HSE06 gives the lithium-lanthanum pair (Li(i)–La(Hf)) in baddeleyite-type HfO2 (charge +2, spin 1, about C1 symmetry, nucleus: O with 2 Hf at 2.05 to 2.10 Å, 1 O at 2.10 Å and 1 La at 2.35 Å, 3.31 Å from the atom with the most spin) a p-orbital spin population in the atom's PAW sphere of 0.414 electrons. PBEsol on rescaled r2SCAN geometries predicts that a free-standing 0.78 nm thick (101) film of Ta2Si [I4/mcm] (12 atomic layers, both faces Ta-terminated and cut 0.34 Å above the next Si layer, 300 K, current along [1-1-1]) (remark: not checked against measurements) has a G_ball/W of 4.60 G₀/nm, a specific ballistic conductance G_b/A of 0.457 ×10¹⁵ S/m², an area-normalized ballistic conductance relative to bulk of 1.03 and a bulk-normalized conductivity (CRTA, same τ as bulk) of 0.556. r2SCAN+rVV10 gives one NH3 molecule in silicon-rich hydrogenated amorphous silicon nitride (SiN:H) with 13% H (modelled as Si52N56H16) (at one cell's bottleneck, centred 1.57 Å from the nearest atom of the undisturbed glass, closest contact H to H 1.31 Å, at the transition state) (remark: the glass is a bond-switching model; bonds of the glass change; for the intact gas, which may also react with the glass; the gas only turns or shifts at the saddle; a lower path may be missing) a harmonic vibrational frequency of the guest's highest mode with the glass atoms frozen of 3430 cm-1, a guest harm. vib. freq. (2nd highest, glass fixed) of 3300 cm-1, a 3rd highest harmonic frequency from the guest-only partial Hessian of 3010 cm-1, an ω_harm of the guest (4th highest mode, fixed host) of 1590 cm-1, an ω_harm of the guest (5th highest mode, fixed host) of 1390 cm-1 and an ω_harm of the guest (6th highest mode, fixed host) of 1380 cm-1. PBEsol ΔSCF on r2SCAN+rVV10 geometries predicts that a C atom (in C6H18MoN3; bonded to 3 H and N; one of 6 alike) of the adsorbed product of the step O-H* + Mo(NMe2)4 → O-Mo(NMe2)3* + HNMe2 on α-cristobalite SiO2(101) surface with 4.9 single silanol groups per nm² (coverage 0.61 per nm²) (remark: its lab check passed, but had no case like this; the product may have lower forms) has a C 1s binding energy (referenced to the vacuum level of the adsorbate-free surface, calibrated to one measured line) of 290.90 eV. HSE06 on r2SCAN geometries predicts that an O atom (bonded to 2 In and 1 Ga; 2.76 Å from the defect) at an O vacancy (charge +2; the missing O was bonded to 1 In, 2 Ga and 1 Zn; nearest metals In at 2.3 Å, Zn at 2.4 Å, Ga at 2.6 Å, Ga at 2.7 Å and Ga at 3.1 Å) in a-InGaZnO (In:Ga:Zn = 3:2:1) (remark: such values missed their lab check; a learned potential made the glass) has a C_Q(¹⁷O) of 6.04 MHz. LC-ωPBE-D3(BJ)/SMD//B3LYP-D4 gives H3O⁺-mediated Si–O bond hydrolysis in Si(CH3)(OH)2–OSiH3 (low-k SiCOH cluster model) in aqueous solution (1 further explicit water, etchant at 1 mol/L, associative path) (remark: this method missed its lab check; the change with temperature is unreliable; with so few waters the barrier may be far off) a log10 of the per-bond transition state theory rate in s⁻¹ at 80 °C in 1 M etchant of -0.3 and a log10 of the per-bond transition state theory rate in s⁻¹ at 160 °C in 1 M etchant of 0.7. r2SCAN with half a core hole predicts that an O atom (of a hydroxyl; neighbours Ga at 1.90 Å (which has 5 O), In at 2.08 Å (5 O); H at 0.966 Å; 0.97 Å from the defect) at interstitial H (charge +1; as a hydroxyl; nearest metals In at 2.5 Å, Ga at 2.5 Å, Ga at 2.7 Å, Ga at 3.1 Å and Ga at 3.1 Å) in amorphous indium-gallium oxide (1:1 In:Ga) (1 eV broadening, energy scale calibrated to ZnO's measured peak) (remark: not checked against measurements; a learned potential made the glass; includes a lasting rearrangement of the glass) has a cross section at the 1st of 3 maxima in the O K-edge NEXAFS spectrum of 1.18 Mb, an O K-edge absorption cross section at the 2nd of 3 peaks of 1.16 Mb and a photoabsorption cross-section σ at the 3rd of 3 O K-edge peaks of 0.61 Mb. HSE06 gives the magnesium-chlorine pair (Mg(Zr)–Cl(O)) in m-ZrO2 (charge -2, spin 1/2, on the O site with 3 Zr at a mean 2.09 Å, about C1 symmetry, nucleus: Zr with 6 O at 2.12 to 2.29 Å and 1 Cl at 2.48 Å, with the most spin) (remark: hardly checked against measurements for such a metal; the orbital term is left out, and may be large; the isotropic part lacks core polarization) a Zr-91 spin-dipolar hyperfine constant A_dip (A∥ = A_iso + 2A_dip) of -11.1 MHz. RPBE//rev-vdW-DF2 gives the reaction Ti(N(CH3)2)2Cl2* → Ti(N(CH3)2)2Cl* + Cl* on Al-terminated γ-TiAl(110) precovered with 3.7 CH3CH(CH2)CH3 per nm² (1.37 nm² cell) (remark: the surface itself rearranges; may include the slab's own magnetism; the layer rearranges into a higher form than its reference, and a lower one may exist; may include a further rebuilding of the surface; getting through the layer probably has a higher barrier; it binds differently on the clean surface) a coverage-induced shift of the transition-state energy from its clean-surface value, both relative to the gas phase of 4.64 eV. harmonic transition-state theory on optB88-vdW//rev-vdW-DF2 predicts that bond scission in AlH(CH3)2* giving AlH(CH3)* and CH3* on the Al-terminated (110) facet of Al3Ti bearing 17.1 Al adatoms per nm² (1.4 nm² cell) (remark: the same calculation in rev-vdW-DF2 missed its lab check on clean surfaces' barriers; the barrier may be too high, as the path starts above the reactants' lowest state) has a log10(k_f/s⁻¹) at 200 °C of 7.3, a log10(k_f/s⁻¹) at 300 °C of 8.1, a log10(k_f/s⁻¹) at 400 °C of 8.7, a base-10 logarithm of the per-site reverse rate constant in s⁻¹ at 300 °C and unit coverages of 9.8 and a log10 γ at 300 °C, γ = reaction probability per gas-surface collision of 0.0. r2SCAN+rVV10 gives the zinc blende polymorph of AlN with an anion-site P fraction of 8.33% (stress-free, Al48P4N44 cell) an ECN of Al of 3.8, an average bond distance of Al to its bonded neighbors of 1.914 Å, an ECN of N of 4.0, an average bond distance of N to its bonded neighbors of 1.905 Å, an ECN of P of 4.0 and an average bond distance of P to its bonded neighbors of 2.232 Å. PBEsol gives the band of the Si-N stretch of N bonded to two C and Si (one mode per cell) at the reacting site before the step O-H* + O-SiMe2(NMe2)* → (O)2SiMe2* + HNMe2 (earlier: SiMe2(NMe2)2 binds at O-H and loses NMe2 as HNMe2) on hydroxylated α-Al2O3(0001) surface with 15.3 bridging OH groups per nm² (1.4 nm² cell) (remark: such values missed their lab check in r2SCAN+rVV10; less sure, as it couples to atoms that were held) a harmonic frequency of 601 cm-1.